Simulation summary

Q: What does PBEsol give for Nb3HfN4 (space group Pmm2)?
A: The min. optical phonon freq. at Γ (imag. as negative) is 148.2 cm⁻¹, the total EPC strength λ is 0.407 and the 300 K electron mean free path is 5.570 nm.

Task: estimate the r²SCAN result for GaCdIr2 (space group P4/mmm).
Answer: min. optical phonon freq. at Γ (imag. as negative) 90.26 cm⁻¹

Task: estimate the PBEsol result for TiCdLiNaO4 (space group I-4) ((001)-plane biaxial strain: -1.5%).
Answer: min. optical phonon freq. at Γ (imag. as negative) 133.0 cm⁻¹, average high-frequency dielectric constant 3.632, long-wavelength refractive index n_∞ averaged over polarisation directions 1.906 and Δn (n_e − n_o) 0.084

Q: What does PET-OMat-S (machine-learned potential) give for SnGaLi (space group Fmmm)?
A: The min. optical phonon freq. at Γ (imag. as negative) is 58.05 cm⁻¹.

Q: What does MACE-MPA-0 (machine-learned potential) give for hexagonal iron monogermanide (space group P6/mmm) ((10-10)-plane biaxial strain: +1.5%)?
A: The min. optical phonon freq. at Γ (imag. as negative) is 113.6 cm⁻¹.

Task: estimate the r²SCAN result for ordered Ni3Sb0.5As0.5 (space group Cmmm).
Answer: min. optical phonon freq. at Γ (imag. as negative) -65.30 cm⁻¹

Task: estimate the PET-OMat-S (machine-learned potential) result for Hg3PbSe2Te2 (space group Cm).
Answer: min. optical phonon freq. at Γ (imag. as negative) 14.79 cm⁻¹

Task: estimate the r²SCAN result for BaLaNO (space group R3m) (+1.5% biaxial strain in the (10-10) plane).
Answer: min. optical phonon freq. at Γ (imag. as negative) 51.94 cm⁻¹

Task: estimate the N12 result for ordered Mg0.2Hg0.8S0.2Te0.8 (space group Imm2) (under uniaxial strain of -1% in the [001] direction).
Answer: min. optical phonon freq. at Γ (imag. as negative) 13.89 cm⁻¹

Q: What does HSE03 give for NiSr (space group P63/mmc) (constrained to the BaNi lattice)?
A: The min. optical phonon freq. at Γ (imag. as negative) is 30.24 cm⁻¹.

Q: What does MACE-MPA-0 (machine-learned potential) give for FeB-type hafnium monosilicide (ε_biax = +1.5% in the (100) plane, all other strains zero)?
A: The min. optical phonon freq. at Γ (imag. as negative) is 79.54 cm⁻¹.

Q: What does PBEsol+D3(BJ) give for 3R-CuLaO2?
A: The min. optical phonon freq. at Γ (imag. as negative) is 111.1 cm⁻¹.

Q: What does HISS give for InHf3N (space group Pm-3m) (constrained to the Ti3InN lattice)?
A: The min. optical phonon freq. at Γ (imag. as negative) is -83.00 cm⁻¹.

Q: What does PET-OMat-S (machine-learned potential) give for ordered Ba0.5Sr0.5PtGaSn2 (space group Amm2)?
A: The min. optical phonon freq. at Γ (imag. as negative) is 55.38 cm⁻¹.

Task: estimate the PET-OMAD-S+D3(BJ) (machine-learned potential) result for Sr4P2ClBr (space group P2/m).
Answer: min. optical phonon freq. at Γ (imag. as negative) 66.21 cm⁻¹

Task: estimate the SevenNet-0 (machine-learned potential) result for Ga2SrB2N (space group I4/mmm).
Answer: min. optical phonon freq. at Γ (imag. as negative) 56.68 cm⁻¹

Task: estimate the PET-OMAD-S (machine-learned potential) result for Ga2Al2P3Sb (space group C2) (on the lattice of Ga2Al2As3Sb).
Answer: min. optical phonon freq. at Γ (imag. as negative) 94.90 cm⁻¹

Q: What does PBEsol give for In5N2P2As (space group Imm2)?
A: The min. optical phonon freq. at Γ (imag. as negative) is 41.51 cm⁻¹.

Q: What does LDA give for Y2NiIn (space group P4/mmm)?
A: The min. optical phonon freq. at Γ (imag. as negative) is 98.48 cm⁻¹.

Task: estimate the PET-OMAD-S (machine-learned potential) result for Zr3Mo3N4 (space group R32).
Answer: min. optical phonon freq. at Γ (imag. as negative) 135.5 cm⁻¹

Task: estimate the r2SCAN+D3(BJ) result for AgI (silver monoiodide) (space group P-3m1).
Answer: min. optical phonon freq. at Γ (imag. as negative) 34.51 cm⁻¹

Task: estimate the PBEsol result for CuAg (space group P6/mmm) (on the lattice of CuIn).
Answer: min. optical phonon freq. at Γ (imag. as negative) -41.03 cm⁻¹

Task: estimate the r²SCAN result for Fr2SbIBr4 (space group I4mm).
Answer: min. optical phonon freq. at Γ (imag. as negative) 24.69 cm⁻¹, average high-frequency dielectric constant 3.242, long-wavelength refractive index n_∞ averaged over polarisation directions 1.801 and Δn (n_e − n_o) -0.112

Task: estimate the WC result for ordered LiCl0.75Br0.25 (space group Pm-3m) ((001)-plane biaxial strain: +1.2%).
Answer: min. optical phonon freq. at Γ (imag. as negative) 90.66 cm⁻¹